Computed values

r2SCAN+rVV10 predicts that the etch step (*O)3HfF + HF(g) → (*O)2HfF2···*OH (HF adding across the Hf-O back bond; Hf in place of the reacting Si atom) on (101) surface of α-cristobalite SiO2 with a single-silanol density of 4.9 nm⁻² (lateral cell size: 1.63 nm²) has a length of the new Hf-F bond in the product of 1.96 Å and a length of the new O-H bond in the product of 0.98 Å.

r2SCAN+rVV10//rev-vdW-DF2 gives the reaction RuCp2* + O* → Ru(Cp)* + cyclo[CH(O)CHCHCHCH]* on Ru(0001) (remark: this method puts whole depositions too far uphill) a reaction energy (each species adsorbed separately) of -0.81 eV.

r²SCAN gives an O atom (bonded to 2 Ga and 1 Zn; 2.82 Å from the defect) at interstitial H (charge -1; as H on metal; nearest metals Ga at 1.7 Å, In at 2.0 Å, In at 2.7 Å, Ga at 3.1 Å and Ga at 3.1 Å) in amorphous InGaZnO4 quenched at 270 K/ps (remark: not checked against measurements; a learned potential made the glass; usually not the lowest form at this charge; without the cell's charged background, about 0.2 eV higher per unit of positive charge; with the core hole its sign may differ) an initial-state O 1s binding-energy shift (relative to its element's mean in the defect-free film) of 0.10 eV and an initial-state O 1s binding-energy shift (relative to the same atom without the defect) of 0.03 eV.

optB88-vdW//r2SCAN+rVV10 gives bis(cyclopentadienyl)ruthenium adsorbed on a full inhibitor layer of ethanol (bound by EtOH → C2H5O* + ½ H2; 4.7 per nm²) on bare (111) face of copper (1.48 nm² periodic slab model) (remark: not checked against measurements; the inhibitors move aside, over an unknown barrier) a molecular adsorption energy (negative if bound) of -0.71 eV.

HSE06 ΔSCF on r2SCAN+rVV10 geometries predicts that a surface O atom (bonded to H and Zn, and to Zr of the adsorbate; donating an H bond to O; 0.5 Å above the adsorbate-free surface's top heavy atom) beside the adsorbed product of the step O-H* + Zr(NMe2)4 → O-Zr(NMe2)3* + HNMe2 on hydroxylated wurtzite ZnO(0001) (5.6 bridging OH/nm²) (at a coverage of 0.92/nm²) (remark: its lab check passed, but had no case like this; the slab has an unscreened polarization field; the slab's own field lowers the top's lines by roughly 0.2 eV against the substrate's; the product may have lower forms) has a core-level O 1s binding energy (from the vacuum level of the adsorbate-free surface, calibrated to one measured line) of 534.15 eV and a core-level O 1s binding-energy shift (relative to the substrate's own line) of 1.04 eV.

r2SCAN+rVV10 predicts that bis(cyclopentadienyl)dimethylhafnium adsorbed on monoclinic ZrO2(-111), hydroxylated (4.5 bridging OH per nm²) (1.33 nm² periodic slab model) (remark: includes a rearrangement of the surface) has a change in the cell's dipole moment on adsorption (positive if its positive end points outward) of 0.38 e Å, a zero-point correction to the adsorption energy of 0.05 eV and a harmonic entropy of adsorption (250 °C, 1 bar) of -194 J/(mol K).

PBEsol + dilute-defect thermodynamics predicts that Pt vacancy in Pt2Si (space group I4/mmm) (remark: not checked against measurements) has an effective formation energy at low temperature (stoichiometric crystal) of 1.26 eV.

transition-state theory on r2SCAN+rVV10 predicts that the reaction MoOCl4* + H2 → MoHOCl3* + HCl on amorphous Al2O3 with 7.2 OH per nm², carrying the product of MoCl5 → MoCl4* + Cl* (with one of the surface's O pulled off it and onto the Mo in the product's settled form, so that the unit has no bond to the surface) (1.11 nm² slab cell, gas phase at 10 Pa) (remark: not checked against measurements; one patch of a glass that a learned potential made; the precursor's own reaction is doubtful; the slab has a lower form) has a log10 of the net rate per site in s⁻¹, ignoring competing reactions (150 °C) of -10.3, a log10 of the net rate per site in s⁻¹, ignoring competing reactions (250 °C) of -7.5, a log10 of the net rate per site in s⁻¹, ignoring competing reactions (350 °C) of -5.7 and a log10 of the net rate per site in s⁻¹, ignoring competing reactions (450 °C) of -4.5.

optB88-vdW//rev-vdW-DF2 gives the reaction cyclo[CH(SiH)CHCHCHCH]* → (Cp)* + SiH* on Co/Si-terminated CoSi(100) (remark: the same calculation in rev-vdW-DF2 missed its lab check) an activation barrier from the adsorbed reactant of 0.69 eV.

HSE06 gives Mg on Zn's site in zinc-blende ZnSe (space group F-43m) an only stable charge of 0.00 e.

r²SCAN gives an In atom (bonded to 6 O; 2.51 Å from the defect) at interstitial H (charge -1; as a hydroxyl; nearest metals Zn at 2.4 Å, Zn at 2.5 Å, In at 2.5 Å, In at 2.6 Å and In at 2.7 Å) in a-InZnO (In:Zn = 1:1) (remark: such values missed their lab check, which had only other elements; a learned potential made the glass; it may ionize in a larger cell; metals trap two of the electrons, and in HSE06 such forms are almost never as stable as charge +1; includes a lasting rearrangement of the glass) a quadrupole coupling C_Q of ¹¹⁵In of 203 MHz and a field-gradient asymmetry η of 0.19.

HSE06 on r2SCAN geometries predicts that an O atom (of a hydroxyl; neighbours Ga at 1.93 Å (which has 5 O), In at 2.12 Å (5 O); H at 0.993 Å; 0.99 Å from the defect) at interstitial H (charge +1; as a hydroxyl; nearest metals Ga at 2.4 Å, In at 2.6 Å, In at 2.6 Å, In at 2.9 Å and In at 3.2 Å) in a-InGaO (In:Ga = 1:1) (remark: such values missed their lab check; a learned potential made the glass) has a quadrupole coupling C_Q of ¹⁷O of 6.49 MHz and a field-gradient asymmetry η of 0.47.

r2SCAN+rVV10//rev-vdW-DF2 gives the (1 0 0) face of Al3Sc (scandium trialuminide) (space group Pm-3m, No. 221) (outer planes as cut: AlSc/Al2/AlSc/Al2 at depths of 0.0/2.0/4.1/6.1 Å) (remark: not checked against measurements) a surface energy (at mid-range chemical potentials) of 1.6 J/m2.

r2SCAN ΔSCF predicts that the Si_Ga–H_i center in CuAu-I ordered In0.5Ga0.5As (space group P-4m2, No. 115) (In and Ga in alternate (001) planes (the real alloy is mostly random), charge 0, atom: Si with 1 H at 1.52 Å and 4 As at 2.38 to 2.95 Å, part of the defect) (remark: such values missed their lab check; one k-point can split like atoms by about 0.3 eV; the frozen core may make Si's shifts 10 to 20% too large) has a core-level Si 2p binding-energy shift (relative to Si on Ga's site at charge +1) of -0.68 eV, an initial-state part of the Si 2p shift (relative to Si on Ga's site at charge +1) of -0.76 eV and a final-state (screening) part of the Si 2p shift (relative to Si on Ga's site at charge +1) of 0.08 eV.

r²SCAN predicts that Re at the Σ17 (530)[001] symmetric tilt grain boundary in bcc Mo (one solute atom per 0.87 nm²) (remark: not checked against measurements) has a free-surface segregation energy from a substitutional site in bulk Mo (negative if bound) (solute at its most stable site on either fracture surface) of -0.04 eV.

r2SCAN-D4//ωB97X-D3(BJ) gives the dissociative attachment process e + CHFBrI → H + CFBrI⁻ in the gas phase (remark: not checked against measurements) a thermochemical threshold energy at 0 K of 1.42 eV.

RPBE//rev-vdW-DF2 gives the reaction NiCp(NO)* + H* → Ni(NO)* + CpH* on Ni-terminated δ-Ni2Si(100) (axes b < a < c) (remark: the saddle is only one stage's, and another may be higher; DFT didn't follow the whole path) an activation barrier from the separately adsorbed reactants of 0.61 eV.

r²SCAN gives a Zn atom (neighbours O at 1.95, 1.97, 1.98 and 2.00 Å; nearest metal Zn at 2.72 Å; 4.87 Å from the defect) at an O vacancy holding one H (charge 0; as H on metal; the missing O was bonded to 2 Ga and 2 Zn; nearest metals Ga at 1.8 Å, Ga at 1.8 Å, Zn at 2.3 Å, Zn at 2.3 Å and Zn at 3.5 Å) in a-GaZnO (Ga:Zn = 1:1) (remark: not checked against measurements; a learned potential made the glass; the isotropic part lacks core polarization; this form is never the stable one in HSE06) an isotropic ⁶⁷Zn hyperfine coupling of 17.9 MHz, a principal ⁶⁷Zn hyperfine value (smallest in size) of 17.2 MHz, a principal ⁶⁷Zn hyperfine value (middle in size) of 17.4 MHz and a principal ⁶⁷Zn hyperfine value (largest in size) of 19.2 MHz.

HSE06 predicts that a Si dangling bond backed by two O and one Si near the SiO2/Si(110) interface (1.4 Å into the amorphous SiO2 from interface 1, total charge 0, reaction: Si• + H2O → Si-OH + H) (remark: one path at one site in one model; the released atom ends up bonded, not free; an end point may not be fully relaxed; the path dips below its start; not checked against measurements) has a reaction energy (final less initial state) of -0.53 eV.

PBE0-D3(BJ) gives gaseous PdI2 a Pd-I distance (centre to ligand) of 2.460 Å, an intrinsic atomic orbital charge on the central Pd of 0.28 e and a Bader charge on the central Pd of 0.17 e.

CCSD(T)//ωB97X-D3(BJ) gives gaseous AlBr3(NCMe) (name: (acetonitrile)tribromoaluminium) (remark: not checked against measurements) a vertical ionization energy of 9.84 eV, an adiabatic ionization energy of 9.26 eV, a vertical electron affinity of 0.32 eV, an adiabatic electron affinity of 1.30 eV and an anion vertical detachment energy of 2.80 eV.

harmonic transition-state theory on rev-vdW-DF2 gives CH2OH(ads) → HCHO(ads) + H(ads) on the Rh(211) surface (remark: this method missed its lab check on barriers) a log10 of the forward rate constant in s⁻¹ (200 °C) of 8.7, a log10 of the forward rate constant in s⁻¹ (300 °C) of 9.4, a log10 of the forward rate constant in s⁻¹ (400 °C) of 9.9 and a log10 of the backward rate constant in s⁻¹ (300 °C, per site at unit coverages) of 5.8.

CCSD(T)//ωB97X-D3(BJ) predicts that the gas-phase electron-impact dissociative ionization e + InF3(C2H4) → InF3⁺ + C2H4 + 2e (remark: not checked against measurements) has a thermochemical threshold energy at 0 K of 13.99 eV.

PBE0-D3(BJ)//ωB97X-D3(BJ) predicts that the reaction C2F3Br(g) → CFBr(g) + CF2(g) (parent molecule: bromotrifluoroethylene) (remark: not checked against measurements) has a bond dissociation energy at 0 K of 3.88 eV.